Simulation summary

With r2SCAN+rVV10, we obtain for the ligand transfer F* + TiCl4 → Cl* + TiFCl3, which hands Cl to a top In atom (originally bonded to 6 F; already with 2 Cl in place of as many F) on InF3 (01-12) (cell area 1.17 nm²) a zero-point correction to the adsorption energy before reaction of 0.04 eV.
Calculations on the etch step (*Si)GeCl3 + H(g) → *Si• + GeHCl3(g) (H• breaking the last Ge-Si back bond, from the Ge side; once the site has reacted with 2 Cl2) on Si0.5Ge0.5(100)-(2×1), with one Cl on each dimer atom (initial Ge site coordination: 3 Cl at 2.17/2.17/2.17 Å + 1 Si at 2.52 Å, A_cell = 1.22 nm²) with r2SCAN+rVV10 (remark: includes the strain of a crowded layer; one random arrangement of the alloy) yield a zero-point correction to the adsorption energy before reaction of 0.03 eV.
With r2SCAN+rVV10, we obtain for the reaction O-H* + Zr(NEtMe)4 → O-Zr(NEtMe)3* + HNEtMe (first ligand exchange) on hydroxylated hexagonal La2O3(0001) surface with 10.0 OH/nm² (surface supercell of 1.20 nm²) a zero-point energy correction to the adsorption energy before reaction of 0.03 eV and a ΔZPE of reaction (separated reactants → separated products) of 0.06 eV.
Calculations on the etch step (*Ge)(*GeH)GeBr2 + HBr(g) → (*Ge)GeBr3 + *GeH2 (HBr breaking the Ge-Ge chain bond; once the site has reacted with 1 HBr) on Ge(110), with one H on each top Ge atom (1.36 nm² cell) with r2SCAN+rVV10 yield a ZPE correction to the reactant adsorption energy of 0.03 eV.
With r2SCAN+rVV10, we obtain for the etch step (*N)3Si(NH2) + HCl(g) → (*N)3SiCl + NH3(g) (HCl replacing NH2) on amorphous Si3N4 with NH2 and NH surface densities of 4.3 and 4.3 nm⁻² (Si site with initial Si-N bond lengths of 1.73, 1.73, 1.79 and 1.79 Å, cleavage of the 1.73 Å bond, 1.16 nm² surface cell) (remark: a proton is already shared or passed in the adsorbed state; one patch of a glass that a learned potential made; one site of one small amorphous model; the surface is metastable, as it has a lower form) a ZPE correction to the reactant adsorption energy of 0.15 eV.
Calculations on the reaction O-H* + TiCl4 → O-TiCl3* + HCl (first ligand exchange) on hydroxylated m-HfO2(-111) slab carrying 2.3 terminal OH, 2.3 bridging OH and 2.3 H2O per square nanometre (simulation cell of area 1.31 nm²) with r2SCAN+rVV10 (remark: includes a rearrangement of the surface; other bonds change too) yield a zero-point energy correction to the adsorption energy before reaction of 0.04 eV.
With r2SCAN+rVV10, we obtain for the reaction Si2Cl6 → SiCl3* + SiCl3* (dissociative adsorption; SiCl3 = trichlorosilyl) on bare RuO2 film surface, (110) orientation (surface supercell of 1.18 nm²) (remark: r2SCAN+rVV10's magnetism here may be an artefact) a zero-point energy correction to the adsorption energy before reaction of 0.04 eV and a change in zero-point energy from the separated reactants to the product of 0.03 eV.
With r2SCAN+rVV10, we obtain for the ligand transfer F* + AlF(CH3)2 → CH3* + AlF2(CH3), which hands CH3 to a top Li atom (originally bonded to 5 F) on LiF (100) (cell area 1.18 nm²) a zero-point correction to the adsorption energy before reaction of 0.06 eV and a ΔZPE of reaction (separated reactants → separated products) of -0.02 eV.
With r2SCAN+rVV10, we obtain for the reaction InMe3 → InMe2* + Me* (dissociative adsorption) on bare GaN(10-10) (simulation cell of area 0.99 nm²) a zero-point energy correction to the adsorption energy before reaction of 0.05 eV and a ZPE contribution to the product energy relative to the separated reactants of 0.06 eV.
With r2SCAN+rVV10, we obtain for the reaction N-H* + ZrCl4 → N-ZrCl3* + HCl (first ligand exchange) on AlN(10-10) surface with one NH2 bonded to each topmost Al atom and one H to each topmost N atom (simulation cell of area 0.93 nm²) a zero-point energy correction to the adsorption energy before reaction of 0.03 eV.
Calculations on the etch step (*Si)2(*SiBr)SiBr + F2(g) → (*Si)2SiBrF + *SiBrF (F2 breaking the Si-Si dimer bond) on dimerized Si(100)-(2×1) with one terminal Si-Br bond per dimer atom (in-plane cell area of 1.18 nm²) with r2SCAN+rVV10 yield a ZPE correction to the reactant adsorption energy of 0 eV and a ΔZPE_rxn (separated reactants → product) of 0.08 eV.
Calculations on the reaction O-Y(C5H5)2* + H2O → O-Y(C5H5)(OH)* + CpH (co-reactant's ligand exchange; following O-H* + YCp3 → O-Y(C5H5)2* + CpH; the grafted Y is bonded to one O and one OH of the surface) on SiO2(101) (α-cristobalite, 4.9 single silanols/nm²) (simulation cell of area 1.63 nm²) with r2SCAN+rVV10 (remark: includes a rearrangement of the surface) yield a zero-point energy correction to the adsorption energy before reaction of 0.08 eV.
With r2SCAN+rVV10, we obtain for the etch step (*C)3CH + I(g) → (*C)3C• + HI(g) (I• taking H) on diamond(111) with a full monolayer of H on the top C atoms, one each (cell area 0.88 nm²) (remark: the gas has taken charge in one state, which semilocal DFT tends to put too low; without the halogen atom's spin-orbit coupling) a zero-point correction to the adsorption energy before reaction of -0.01 eV.
With r2SCAN+rVV10, we obtain for the ligand transfer F* + AlCl(CH3)2 → Cl* + AlF(CH3)2, which hands Cl to the added Al atom (originally bonded to 5 F; already with 1 Cl in place of as many F) on α-AlF3(01-12) with a single AlF3 ad-unit (cell area 1.92 nm²) a zero-point correction to the adsorption energy before reaction of 0.02 eV and a ΔZPE of reaction (separated reactants → separated products) of -0.01 eV.
With r2SCAN+rVV10, we obtain for the ligand transfer F* + AlCl2(CH3) → Cl* + AlFCl(CH3), which hands Cl to a top Sc atom (originally bonded to 5 F) on ScF3(100) at its fivefold site (cell area 1.62 nm²) a zero-point correction to the adsorption energy before reaction of 0.06 eV and a ΔZPE of reaction (separated reactants → separated products) of 0.01 eV.
Calculations on the ligand transfer F* + SOCl2 → Cl* + SOFCl, which hands Cl to a top Zr atom (originally bonded to 5 F and 3 O) on fluorinated monoclinic ZrO2(-111), with 18.0 F per nm² (1.33 nm² cell) with r2SCAN+rVV10 (remark: the starting site has a lower form; the surface is metastable, as it has a lower form) yield a zero-point correction to the adsorption energy before reaction of 0.03 eV.
With r2SCAN+rVV10, we obtain for the reaction O-H* + NbF5 → O-NbF4* + HF (first ligand exchange) on hydroxylated α-Al2O3(0001), with 15.3 bridging OH per nm² (1.37 nm² cell) (remark: includes a rearrangement of the surface; other bonds change too) a zero-point energy correction to the adsorption energy before reaction of 0.05 eV.
Calculations on the ligand transfer Cl* + Hacnac → acnac* + HCl (acnac = 4-iminopent-2-en-2-olate), which hands acnac to a top Cu atom (originally bonded to 3 Cl) on CuCl (110) (cell area 1.60 nm²) with r2SCAN+rVV10 (remark: other bonds change too; the whole slab distorted, so it may not be the real surface) yield a zero-point correction to the adsorption energy before reaction of 0.03 eV.